Relaxed structures from a DFT study of Pd at the Σ13 (431)[-111] symmetric tilt grain boundary in bcc Mo

They can include metastable forms and reference structures, such as a clean host or a free molecule. Learned potentials proposed many of the starting structures, and made any amorphous part.

A periodic cell (Mo159Pd), relaxed in r2SCAN with the first 24 atoms held:
160
Lattice="10.9146 0 0 -4.5478 9.2756 0 0 0 25.2111" pbc="T T T"
Mo 1.447 1.663 0.618
Mo 4.175 1.663 0.618
Mo 6.904 1.663 0.618
Mo 9.633 1.663 0.618
Mo -2.049 4.208 0.898
Mo 0.68 4.208 0.898
Mo 3.409 4.208 0.898
Mo 6.138 4.208 0.898
Mo -2.865 6.838 1.715
Mo -0.137 6.838 1.715
Mo 2.592 6.838 1.715
Mo 5.321 6.838 1.715
Mo -0.591 2.2 23.496
Mo 2.138 2.2 23.496
Mo 4.866 2.2 23.496
Mo 7.595 2.2 23.496
Mo -4.323 8.845 24.313
Mo -1.594 8.845 24.313
Mo 1.135 8.845 24.313
Mo 3.864 8.845 24.313
Mo -0.827 6.301 24.593
Mo 1.902 6.301 24.593
Mo 4.63 6.301 24.593
Mo 7.359 6.301 24.593
Mo -3.895 9.244 2.331
Mo -1.167 9.244 2.332
Mo 1.56 9.244 2.332
Mo 4.29 9.244 2.332
Mo -0.269 2.518 2.943
Mo 2.46 2.518 2.945
Mo 5.187 2.52 2.945
Mo 7.916 2.519 2.943
Mo -1.127 4.976 3.457
Mo 1.602 4.976 3.458
Mo 4.329 4.977 3.458
Mo 7.059 4.976 3.458
Mo -2.058 7.479 4.163
Mo 0.669 7.479 4.162
Mo 3.398 7.48 4.16
Mo 6.128 7.478 4.16
Mo 1.575 0.709 4.775
Mo 4.301 0.709 4.779
Mo 7.026 0.71 4.779
Mo 9.76 0.708 4.775
Mo 0.654 3.213 5.382
Mo 3.379 3.21 5.382
Mo 6.106 3.211 5.38
Mo 8.836 3.211 5.379
Mo -0.231 5.697 5.973
Mo 2.499 5.698 5.976
Mo 5.226 5.698 5.974
Mo 7.957 5.697 5.973
Mo -3.889 8.207 6.64
Mo -1.166 8.21 6.639
Mo 1.561 8.209 6.637
Mo 4.293 8.21 6.635
Mo -0.23 1.416 7.217
Mo 2.498 1.424 7.243
Mo 7.954 1.42 7.23
Mo 5.215 1.426 7.25
Mo -1.152 3.92 7.835
Mo 1.581 3.926 7.845
Mo 4.304 3.923 7.841
Mo 7.029 3.924 7.837
Mo 0.662 6.425 8.448
Mo 3.393 6.435 8.445
Mo 6.119 6.424 8.447
Mo -2.055 6.419 8.457
Mo 2.46 8.931 9.147
Mo 5.192 8.927 9.141
Mo -2.996 8.928 9.151
Mo -0.264 8.932 9.158
Mo 0.66 2.105 9.66
Mo 3.381 2.127 9.72
Mo 6.146 2.117 9.669
Mo 8.872 2.107 9.654
Mo -0.2 4.634 10.299
Mo 2.519 4.694 10.267
Mo 5.212 4.663 10.297
Mo 7.96 4.659 10.277
Mo -1.237 7.05 10.887
Mo 1.49 7.056 10.894
Mo 4.228 7.091 10.894
Mo 6.934 7.067 10.891
Mo 2.484 0.335 11.701
Mo 5.196 0.409 11.699
Mo 7.926 0.411 11.686
Mo 10.68 0.437 11.697
Pd 1.725 2.933 11.997
Mo -1.074 2.963 11.976
Mo 4.497 2.972 12.009
Mo 7.175 2.956 11.996
Mo -3.252 7.613 13.217
Mo -0.527 7.585 13.217
Mo 2.196 7.622 13.22
Mo 4.933 7.636 13.218
Mo 3.033 5.131 13.361
Mo 0.259 5.031 13.458
Mo 5.715 5.089 13.503
Mo 8.423 5.063 13.508
Mo 3.76 2.439 14.323
Mo 6.495 2.439 14.327
Mo 9.257 2.436 14.325
Mo 1.034 2.431 14.364
Mo 2.07 0.037 14.934
Mo 4.797 0.024 14.93
Mo 7.535 0.034 14.94
Mo 10.266 0.024 14.946
Mo -1.549 6.747 15.537
Mo 1.183 6.733 15.526
Mo 3.898 6.748 15.541
Mo 6.629 6.758 15.549
Mo 2.024 4.28 16.045
Mo 4.747 4.296 16.044
Mo -0.702 4.295 16.06
Mo 7.489 4.296 16.06
Mo 0.229 1.785 16.784
Mo 2.962 1.79 16.768
Mo 5.68 1.793 16.76
Mo 8.415 1.791 16.765
Mo -3.398 8.559 17.382
Mo -0.67 8.56 17.371
Mo 2.055 8.562 17.373
Mo 4.783 8.564 17.383
Mo -2.481 6.06 17.98
Mo 0.25 6.057 17.973
Mo 2.973 6.056 17.974
Mo 5.703 6.06 17.976
Mo -1.604 3.574 18.573
Mo 1.128 3.573 18.571
Mo 3.855 3.572 18.569
Mo 6.581 3.572 18.567
Mo 2.062 1.058 19.245
Mo 4.79 1.057 19.244
Mo 7.515 1.06 19.242
Mo 10.245 1.06 19.241
Mo -1.606 7.846 19.832
Mo 1.12 7.848 19.83
Mo 3.848 7.847 19.831
Mo 6.576 7.847 19.834
Mo -0.687 5.344 20.433
Mo 2.042 5.345 20.433
Mo 4.769 5.346 20.434
Mo 7.498 5.345 20.434
Mo 2.956 2.843 21.049
Mo 0.227 2.842 21.053
Mo 5.684 2.843 21.05
Mo 8.412 2.842 21.05
Mo 1.157 0.338 21.754
Mo 3.886 0.338 21.756
Mo 6.614 0.337 21.755
Mo 9.342 0.339 21.755
Mo -2.535 7.155 22.266
Mo 0.194 7.155 22.266
Mo 2.921 7.156 22.266
Mo 5.65 7.155 22.267
Mo -1.617 4.607 22.881
Mo 1.113 4.606 22.88
Mo 3.841 4.606 22.881
Mo 6.57 4.606 22.881

A periodic cell (Mo159Pd), relaxed in r2SCAN with the first 24 atoms held:
160
Lattice="10.9146 0 0 -4.5478 9.2756 0 0 0 25.2111" pbc="T T T"
Mo 1.447 1.663 0.618
Mo 4.175 1.663 0.618
Mo 6.904 1.663 0.618
Mo 9.633 1.663 0.618
Mo -2.049 4.208 0.898
Mo 0.68 4.208 0.898
Mo 3.409 4.208 0.898
Mo 6.138 4.208 0.898
Mo -2.865 6.838 1.715
Mo -0.137 6.838 1.715
Mo 2.592 6.838 1.715
Mo 5.321 6.838 1.715
Mo -0.591 2.2 23.496
Mo 2.138 2.2 23.496
Mo 4.866 2.2 23.496
Mo 7.595 2.2 23.496
Mo -4.323 8.845 24.313
Mo -1.594 8.845 24.313
Mo 1.135 8.845 24.313
Mo 3.864 8.845 24.313
Mo -0.827 6.301 24.593
Mo 1.902 6.301 24.593
Mo 4.63 6.301 24.593
Mo 7.359 6.301 24.593
Mo -3.893 9.247 2.332
Mo -1.163 9.246 2.332
Mo 1.565 9.247 2.332
Mo 4.292 9.248 2.332
Mo -0.262 2.52 2.943
Mo 2.467 2.522 2.945
Mo 5.195 2.521 2.945
Mo 7.922 2.522 2.943
Mo -1.12 4.98 3.456
Mo 1.609 4.981 3.46
Mo 4.338 4.98 3.456
Mo 7.064 4.981 3.459
Mo -2.052 7.488 4.162
Mo 0.677 7.487 4.162
Mo 3.406 7.486 4.161
Mo 6.131 7.487 4.162
Mo 1.585 0.718 4.779
Mo 4.314 0.716 4.783
Mo 7.041 0.716 4.784
Mo 9.771 0.72 4.78
Mo 0.668 3.219 5.383
Mo 3.395 3.217 5.385
Mo 6.119 3.22 5.381
Mo 8.851 3.223 5.375
Mo -0.219 5.706 5.958
Mo 2.519 5.704 5.964
Mo 5.234 5.71 5.979
Mo 7.968 5.711 5.968
Mo -3.881 8.228 6.639
Mo -1.156 8.229 6.639
Mo 1.581 8.224 6.641
Mo 4.304 8.223 6.645
Mo -0.211 1.442 7.236
Mo 7.976 1.438 7.236
Mo 2.528 1.432 7.252
Mo 5.249 1.424 7.253
Mo -1.132 3.938 7.836
Mo 4.327 3.935 7.845
Mo 7.059 3.933 7.828
Mo 1.608 3.94 7.851
Mo 0.656 6.421 8.364
Mo 6.135 6.448 8.441
Mo -2.053 6.45 8.441
Mo 3.39 6.46 8.454
Mo -2.984 8.961 9.149
Mo -0.229 8.919 9.192
Mo 2.506 8.976 9.193
Mo 5.216 8.967 9.156
Mo 3.463 2.104 9.692
Mo 6.188 2.118 9.677
Mo 0.731 2.153 9.68
Mo 8.925 2.15 9.679
Mo -0.177 4.744 10.288
Mo 2.561 4.714 10.298
Mo 5.263 4.681 10.259
Mo 7.988 4.685 10.256
Pd 1.339 7.132 10.838
Mo -1.366 7.098 10.877
Mo 4.235 7.086 10.874
Mo 6.918 7.1 10.891
Mo -0.201 0.464 11.739
Mo 2.519 0.451 11.752
Mo 7.99 0.48 11.762
Mo 5.277 0.502 11.906
Mo -0.978 3.018 11.984
Mo 1.753 3.021 11.986
Mo 4.471 3.003 11.993
Mo 7.203 3.015 11.986
Mo -0.568 7.548 13.209
Mo 2.177 7.498 13.208
Mo -3.303 7.585 13.225
Mo 4.869 7.574 13.214
Mo 5.665 5.039 13.54
Mo 8.375 5.034 13.53
Mo 0.185 5.006 13.559
Mo 2.941 5.01 13.573
Mo 1.032 2.396 14.31
Mo 3.761 2.406 14.315
Mo 6.484 2.406 14.303
Mo 9.209 2.398 14.303
Mo 10.22 0.002 14.919
Mo -2.497 9.274 14.924
Mo 0.214 9.266 14.903
Mo 2.93 9.252 14.885
Mo -1.582 6.735 15.544
Mo 1.157 6.736 15.531
Mo 3.881 6.733 15.558
Mo 6.6 6.734 15.555
Mo -0.718 4.267 16.062
Mo 2.014 4.266 16.079
Mo 4.747 4.266 16.074
Mo 7.469 4.27 16.065
Mo 0.207 1.766 16.756
Mo 2.939 1.764 16.762
Mo 5.669 1.76 16.753
Mo 8.391 1.768 16.753
Mo -3.426 8.545 17.376
Mo -0.694 8.54 17.375
Mo 2.03 8.543 17.368
Mo 4.755 8.55 17.37
Mo -2.499 6.038 17.981
Mo 0.225 6.041 17.981
Mo 2.956 6.042 17.982
Mo 5.687 6.042 17.985
Mo -1.62 3.55 18.572
Mo 1.109 3.554 18.574
Mo 3.842 3.553 18.575
Mo 6.568 3.553 18.575
Mo 2.045 1.046 19.24
Mo 4.775 1.044 19.24
Mo 7.502 1.046 19.239
Mo 10.23 1.046 19.24
Mo -1.622 7.837 19.832
Mo 1.108 7.838 19.832
Mo 3.835 7.838 19.832
Mo 6.563 7.837 19.831
Mo -0.697 5.335 20.436
Mo 2.031 5.335 20.436
Mo 4.758 5.334 20.436
Mo 7.488 5.335 20.436
Mo 0.219 2.833 21.049
Mo 8.406 2.834 21.049
Mo 2.948 2.832 21.05
Mo 5.677 2.833 21.051
Mo 1.149 0.331 21.756
Mo 3.877 0.331 21.755
Mo 6.606 0.332 21.754
Mo 9.335 0.331 21.755
Mo 0.186 7.149 22.266
Mo 2.915 7.15 22.266
Mo 5.644 7.15 22.267
Mo -2.542 7.15 22.266
Mo -1.62 4.603 22.882
Mo 1.109 4.603 22.882
Mo 3.838 4.603 22.881
Mo 6.567 4.603 22.881

A periodic cell (Mo159Pd), relaxed in r2SCAN with the first 24 atoms held:
160
Lattice="10.9146 0 0 -4.5478 9.2756 0 0 0 25.2111" pbc="T T T"
Mo 1.447 1.663 0.618
Mo 4.175 1.663 0.618
Mo 6.904 1.663 0.618
Mo 9.633 1.663 0.618
Mo -2.049 4.208 0.898
Mo 0.68 4.208 0.898
Mo 3.409 4.208 0.898
Mo 6.138 4.208 0.898
Mo -2.865 6.838 1.715
Mo -0.137 6.838 1.715
Mo 2.592 6.838 1.715
Mo 5.321 6.838 1.715
Mo -0.591 2.2 23.496
Mo 2.138 2.2 23.496
Mo 4.866 2.2 23.496
Mo 7.595 2.2 23.496
Mo -4.323 8.845 24.313
Mo -1.594 8.845 24.313
Mo 1.135 8.845 24.313
Mo 3.864 8.845 24.313
Mo -0.827 6.301 24.593
Mo 1.902 6.301 24.593
Mo 4.63 6.301 24.593
Mo 7.359 6.301 24.593
Mo -3.891 9.244 2.329
Mo -1.165 9.245 2.332
Mo 1.566 9.244 2.332
Mo 4.293 9.246 2.33
Mo -0.263 2.519 2.941
Mo 2.465 2.521 2.946
Mo 5.194 2.521 2.944
Mo 7.921 2.522 2.944
Mo -1.117 4.978 3.456
Mo 1.61 4.981 3.463
Mo 4.338 4.979 3.456
Mo 7.068 4.979 3.457
Mo -2.047 7.484 4.162
Mo 0.677 7.484 4.162
Mo 3.408 7.484 4.162
Mo 6.136 7.484 4.159
Mo 1.589 0.714 4.782
Mo 4.314 0.714 4.777
Mo 7.042 0.714 4.778
Mo 9.773 0.717 4.775
Mo 0.667 3.219 5.38
Mo 3.394 3.219 5.383
Mo 6.114 3.218 5.388
Mo 8.855 3.217 5.376
Mo -0.212 5.707 5.978
Mo 2.515 5.706 5.968
Mo 5.246 5.702 5.968
Mo 7.974 5.706 5.968
Mo -3.877 8.217 6.636
Mo -1.14 8.214 6.649
Mo 1.574 8.221 6.64
Mo 4.311 8.223 6.629
Mo -0.213 1.426 7.234
Mo 2.519 1.429 7.234
Mo 5.244 1.431 7.243
Mo 7.975 1.423 7.234
Mo -1.131 3.93 7.832
Mo 1.588 3.928 7.839
Mo 7.069 3.926 7.82
Mo 4.303 3.942 7.864
Mo -2.043 6.44 8.446
Mo 6.144 6.436 8.44
Mo 3.432 6.475 8.406
Mo 0.711 6.419 8.465
Mo -2.985 8.941 9.151
Mo -0.252 8.939 9.158
Mo 2.473 8.93 9.173
Mo 5.212 8.937 9.159
Mo 0.721 2.131 9.656
Mo 3.44 2.104 9.679
Mo 6.174 2.121 9.67
Mo 8.898 2.114 9.665
Mo 5.349 4.666 10.23
Mo -0.227 4.678 10.277
Mo 8.001 4.674 10.274
Pd 2.648 4.761 10.377
Mo 4.198 7.023 10.888
Mo -1.254 7.098 10.891
Mo 1.422 7.09 10.912
Mo 6.946 7.08 10.892
Mo 7.942 0.415 11.716
Mo 10.667 0.418 11.716
Mo 5.224 0.476 11.747
Mo 2.481 0.461 11.753
Mo 1.676 2.945 11.988
Mo -1.003 2.968 11.987
Mo 4.427 3.029 11.966
Mo 7.19 2.986 11.984
Mo -3.298 7.597 13.228
Mo -0.575 7.592 13.229
Mo 2.147 7.589 13.207
Mo 4.888 7.595 13.213
Mo 0.192 5.045 13.525
Mo 2.925 5.042 13.518
Mo 8.38 5.048 13.514
Mo 5.662 5.063 13.512
Mo 1.029 2.41 14.295
Mo 3.753 2.42 14.299
Mo 6.466 2.423 14.3
Mo 9.205 2.419 14.319
Mo 2.042 0.014 14.94
Mo 4.771 0.015 14.93
Mo 7.497 0.013 14.924
Mo 10.225 0.016 14.932
Mo 1.143 6.742 15.549
Mo 3.869 6.74 15.539
Mo 6.6 6.744 15.549
Mo -1.583 6.744 15.554
Mo -0.721 4.277 16.061
Mo 2.006 4.283 16.063
Mo 4.733 4.281 16.057
Mo 7.461 4.284 16.058
Mo 0.203 1.778 16.771
Mo 2.933 1.781 16.756
Mo 5.664 1.779 16.76
Mo 8.387 1.78 16.759
Mo -3.427 8.554 17.382
Mo -0.696 8.554 17.38
Mo 2.032 8.553 17.375
Mo 4.757 8.554 17.379
Mo 2.955 6.05 17.98
Mo -2.503 6.05 17.981
Mo 0.227 6.051 17.982
Mo 5.681 6.051 17.979
Mo -1.623 3.564 18.573
Mo 1.11 3.563 18.572
Mo 3.838 3.564 18.571
Mo 6.565 3.564 18.571
Mo 2.045 1.052 19.243
Mo 4.772 1.054 19.24
Mo 7.5 1.054 19.242
Mo 10.229 1.054 19.238
Mo -1.622 7.843 19.835
Mo 1.106 7.843 19.833
Mo 3.834 7.843 19.833
Mo 6.562 7.842 19.833
Mo -0.7 5.34 20.435
Mo 2.029 5.34 20.434
Mo 4.757 5.339 20.434
Mo 7.486 5.34 20.435
Mo 0.217 2.837 21.049
Mo 2.946 2.838 21.05
Mo 8.404 2.838 21.049
Mo 5.675 2.838 21.05
Mo 1.147 0.335 21.755
Mo 3.877 0.334 21.757
Mo 6.604 0.335 21.756
Mo 9.333 0.334 21.757
Mo -2.543 7.152 22.267
Mo 0.186 7.152 22.267
Mo 2.914 7.152 22.267
Mo 5.644 7.152 22.266
Mo -1.621 4.605 22.881
Mo 1.107 4.604 22.881
Mo 3.836 4.605 22.881
Mo 6.565 4.605 22.881

A periodic cell (Mo159Pd), relaxed in r2SCAN with the first 24 atoms held:
160
Lattice="10.9146 0 0 -4.5478 9.2756 0 0 0 25.2111" pbc="T T T"
Mo 1.447 1.663 0.618
Mo 4.175 1.663 0.618
Mo 6.904 1.663 0.618
Mo 9.633 1.663 0.618
Mo -2.049 4.208 0.898
Mo 0.68 4.208 0.898
Mo 3.409 4.208 0.898
Mo 6.138 4.208 0.898
Mo -2.865 6.838 1.715
Mo -0.137 6.838 1.715
Mo 2.592 6.838 1.715
Mo 5.321 6.838 1.715
Mo -0.591 2.2 23.496
Mo 2.138 2.2 23.496
Mo 4.866 2.2 23.496
Mo 7.595 2.2 23.496
Mo -4.323 8.845 24.313
Mo -1.594 8.845 24.313
Mo 1.135 8.845 24.313
Mo 3.864 8.845 24.313
Mo -0.827 6.301 24.593
Mo 1.902 6.301 24.593
Mo 4.63 6.301 24.593
Mo 7.359 6.301 24.593
Mo -3.893 9.24 2.329
Mo -1.165 9.241 2.331
Mo 1.564 9.241 2.329
Mo 4.293 9.242 2.33
Mo -0.266 2.513 2.944
Mo 2.462 2.513 2.944
Mo 5.191 2.514 2.944
Mo 7.921 2.512 2.945
Mo -1.124 4.971 3.457
Mo 1.606 4.971 3.456
Mo 4.334 4.971 3.456
Mo 7.064 4.971 3.455
Mo -2.057 7.474 4.164
Mo 0.675 7.472 4.16
Mo 3.401 7.474 4.16
Mo 6.132 7.471 4.157
Mo 1.58 0.701 4.779
Mo 4.309 0.701 4.775
Mo 7.037 0.7 4.776
Mo 9.769 0.698 4.777
Mo 0.658 3.2 5.379
Mo 3.384 3.202 5.379
Mo 6.113 3.203 5.377
Mo 8.845 3.201 5.379
Mo -0.223 5.686 5.969
Mo 2.505 5.686 5.971
Mo 5.236 5.689 5.965
Mo 7.964 5.686 5.973
Mo -3.886 8.198 6.649
Mo -1.155 8.196 6.637
Mo 1.566 8.199 6.638
Mo 4.303 8.197 6.636
Mo -0.216 1.406 7.239
Mo 2.508 1.407 7.234
Mo 5.235 1.411 7.234
Mo 7.969 1.408 7.228
Mo -1.136 3.904 7.841
Mo 1.582 3.908 7.834
Mo 4.315 3.912 7.831
Mo 7.038 3.909 7.834
Mo -2.058 6.408 8.447
Mo 0.673 6.412 8.448
Mo 3.405 6.409 8.44
Mo 6.122 6.404 8.447
Mo -2.979 8.902 9.147
Mo 2.485 8.91 9.129
Mo -0.268 8.918 9.156
Mo 5.199 8.915 9.159
Mo 0.726 2.073 9.698
Mo 3.423 2.095 9.665
Mo 6.165 2.094 9.661
Mo 8.886 2.103 9.659
Mo -0.218 4.65 10.285
Mo 5.237 4.638 10.297
Mo 7.968 4.64 10.277
Mo 2.508 4.657 10.279
Mo -1.264 7.045 10.881
Mo 4.199 7.047 10.891
Mo 6.932 7.037 10.891
Mo 1.482 7.068 10.886
Mo 5.288 0.391 11.628
Mo 7.947 0.409 11.702
Mo 10.612 0.372 11.683
Pd 2.535 0.475 11.979
Mo -1.005 2.942 11.99
Mo 4.45 2.923 11.994
Mo 1.718 3.036 11.998
Mo 7.18 2.957 11.995
Mo -3.299 7.603 13.205
Mo 2.178 7.617 13.225
Mo 4.9 7.6 13.226
Mo -0.54 7.676 13.204
Mo 0.198 5.098 13.499
Mo 2.93 5.065 13.475
Mo 5.668 5.066 13.494
Mo 8.41 5.096 13.482
Mo 6.498 2.448 14.33
Mo 1.036 2.468 14.327
Mo 3.755 2.459 14.342
Mo 9.217 2.453 14.326
Mo 2.061 0.04 14.922
Mo 4.802 0.049 14.945
Mo 7.524 0.038 14.94
Mo 10.247 0.048 14.931
Mo -1.569 6.776 15.535
Mo 1.156 6.767 15.536
Mo 3.894 6.764 15.55
Mo 6.626 6.771 15.54
Mo -0.715 4.314 16.058
Mo 2.012 4.312 16.06
Mo 4.747 4.313 16.059
Mo 7.478 4.313 16.061
Mo 0.22 1.804 16.764
Mo 2.948 1.803 16.769
Mo 5.681 1.805 16.772
Mo 8.409 1.803 16.77
Mo -3.415 8.577 17.378
Mo -0.685 8.577 17.376
Mo 2.045 8.575 17.381
Mo 4.776 8.575 17.378
Mo -2.49 6.074 17.979
Mo 0.235 6.073 17.979
Mo 2.965 6.074 17.978
Mo 5.697 6.071 17.983
Mo -1.609 3.584 18.573
Mo 1.117 3.585 18.572
Mo 3.846 3.584 18.573
Mo 6.577 3.586 18.573
Mo 2.053 1.071 19.243
Mo 4.782 1.071 19.245
Mo 7.511 1.069 19.245
Mo 10.239 1.071 19.245
Mo -1.616 7.858 19.833
Mo 1.113 7.857 19.833
Mo 3.842 7.858 19.833
Mo 6.572 7.858 19.833
Mo -0.693 5.354 20.435
Mo 2.035 5.353 20.436
Mo 4.765 5.354 20.434
Mo 7.494 5.354 20.436
Mo 0.222 2.849 21.052
Mo 2.951 2.849 21.051
Mo 5.679 2.85 21.051
Mo 8.408 2.849 21.052
Mo 1.153 0.343 21.755
Mo 3.882 0.343 21.755
Mo 6.611 0.343 21.755
Mo 9.339 0.342 21.755
Mo -2.539 7.16 22.267
Mo 0.19 7.16 22.268
Mo 2.918 7.159 22.267
Mo 5.647 7.16 22.268
Mo -1.619 4.609 22.882
Mo 1.11 4.608 22.881
Mo 3.839 4.609 22.883
Mo 6.568 4.608 22.882

A periodic cell (Mo159Pd), relaxed in r2SCAN with the first 24 atoms held:
160
Lattice="10.9146 0 0 -4.5478 9.2756 0 0 0 25.2111" pbc="T T T"
Mo 1.447 1.663 0.618
Mo 4.175 1.663 0.618
Mo 6.904 1.663 0.618
Mo 9.633 1.663 0.618
Mo -2.049 4.208 0.898
Mo 0.68 4.208 0.898
Mo 3.409 4.208 0.898
Mo 6.138 4.208 0.898
Mo -2.865 6.838 1.715
Mo -0.137 6.838 1.715
Mo 2.592 6.838 1.715
Mo 5.321 6.838 1.715
Mo -0.591 2.2 23.496
Mo 2.138 2.2 23.496
Mo 4.866 2.2 23.496
Mo 7.595 2.2 23.496
Mo -4.323 8.845 24.313
Mo -1.594 8.845 24.313
Mo 1.135 8.845 24.313
Mo 3.864 8.845 24.313
Mo -0.827 6.301 24.593
Mo 1.902 6.301 24.593
Mo 4.63 6.301 24.593
Mo 7.359 6.301 24.593
Mo -3.892 9.243 2.333
Mo -1.161 9.243 2.332
Mo 1.568 9.243 2.335
Mo 4.295 9.244 2.332
Mo -0.262 2.52 2.944
Mo 2.467 2.519 2.944
Mo 5.195 2.518 2.946
Mo 7.924 2.517 2.947
Mo -1.117 4.979 3.457
Mo 1.611 4.979 3.461
Mo 4.34 4.978 3.454
Mo 7.068 4.977 3.458
Mo -2.048 7.481 4.164
Mo 0.679 7.482 4.161
Mo 3.411 7.481 4.16
Mo 6.13 7.484 4.169
Mo 1.588 0.712 4.775
Mo 4.317 0.707 4.779
Mo 7.044 0.71 4.779
Mo 9.771 0.712 4.78
Mo 0.663 3.212 5.379
Mo 3.4 3.207 5.385
Mo 6.12 3.214 5.379
Mo 8.852 3.218 5.377
Mo -0.216 5.702 5.975
Mo 2.514 5.697 5.966
Mo 5.241 5.7 5.968
Mo 7.972 5.698 5.969
Mo -3.871 8.213 6.635
Mo -1.147 8.215 6.64
Mo 1.584 8.21 6.635
Mo 4.297 8.217 6.657
Mo -0.21 1.422 7.234
Mo 2.518 1.425 7.233
Mo 7.974 1.427 7.231
Mo 5.267 1.407 7.254
Mo -1.134 3.925 7.834
Mo 1.592 3.924 7.827
Mo 4.328 3.919 7.832
Mo 7.046 3.931 7.84
Mo -2.053 6.431 8.446
Mo 3.418 6.408 8.433
Mo 6.138 6.436 8.441
Mo 0.702 6.457 8.449
Mo 5.257 8.937 9.142
Mo -2.968 8.94 9.152
Mo -0.27 8.93 9.162
Pd 2.527 8.925 9.356
Mo 0.721 2.121 9.668
Mo 3.449 2.124 9.663
Mo 8.877 2.073 9.67
Mo 6.16 2.154 9.669
Mo -0.214 4.657 10.255
Mo 2.524 4.669 10.274
Mo 5.234 4.701 10.288
Mo 7.973 4.674 10.269
Mo 4.185 7.128 10.847
Mo 1.42 7.018 10.93
Mo -1.253 7.066 10.895
Mo 6.944 7.085 10.887
Mo -0.201 0.449 11.735
Mo 2.517 0.427 11.717
Mo 5.276 0.41 11.657
Mo 8.075 0.527 11.941
Mo -0.991 3 11.982
Mo 1.734 2.975 11.986
Mo 4.454 2.971 11.984
Mo 7.177 2.989 11.976
Mo -3.297 7.593 13.221
Mo -0.568 7.596 13.222
Mo 2.146 7.569 13.216
Mo 4.878 7.561 13.204
Mo 0.201 5.05 13.515
Mo 2.927 5.048 13.508
Mo 5.659 5.045 13.515
Mo 8.395 5.058 13.515
Mo 1.022 2.426 14.313
Mo 3.758 2.424 14.319
Mo 6.488 2.43 14.31
Mo 9.213 2.433 14.309
Mo 2.04 0.021 14.926
Mo 4.777 0.021 14.926
Mo 7.499 0.018 14.922
Mo 10.22 0.013 14.903
Mo -1.582 6.749 15.549
Mo 1.148 6.746 15.55
Mo 3.876 6.746 15.545
Mo 6.605 6.749 15.547
Mo -0.719 4.288 16.066
Mo 2.007 4.285 16.061
Mo 4.736 4.286 16.06
Mo 7.468 4.286 16.059
Mo 0.204 1.782 16.755
Mo 2.936 1.783 16.76
Mo 5.669 1.784 16.762
Mo 8.394 1.779 16.755
Mo -3.427 8.56 17.372
Mo -0.695 8.56 17.375
Mo 2.032 8.557 17.378
Mo 4.762 8.559 17.37
Mo -2.501 6.057 17.981
Mo 0.228 6.053 17.982
Mo 2.958 6.055 17.98
Mo 5.686 6.054 17.978
Mo -1.619 3.567 18.571
Mo 1.11 3.566 18.572
Mo 3.839 3.567 18.572
Mo 6.568 3.567 18.57
Mo 2.045 1.057 19.239
Mo 4.773 1.058 19.241
Mo 7.503 1.056 19.24
Mo 10.23 1.057 19.239
Mo -1.623 7.847 19.831
Mo 1.107 7.846 19.831
Mo 3.837 7.846 19.831
Mo 6.563 7.847 19.831
Mo -0.699 5.344 20.434
Mo 2.03 5.343 20.434
Mo 4.759 5.343 20.434
Mo 7.487 5.343 20.435
Mo 0.218 2.84 21.049
Mo 5.675 2.84 21.05
Mo 8.404 2.841 21.05
Mo 2.946 2.84 21.05
Mo 1.149 0.336 21.755
Mo 3.877 0.336 21.756
Mo 6.606 0.337 21.755
Mo 9.335 0.337 21.755
Mo -2.542 7.154 22.266
Mo 0.186 7.154 22.266
Mo 2.915 7.154 22.266
Mo 5.643 7.154 22.266
Mo -1.621 4.605 22.881
Mo 1.108 4.606 22.88
Mo 3.837 4.605 22.88
Mo 6.565 4.606 22.881
